Compound  System  Theory  Calculated direct gap Eg,dir [eV]  expt.
fcc Ar  P = 4.5 GPa  DSH  14.31  Ar (fcc, Fm-3m) at ambient pressure: band gap 14.2 eV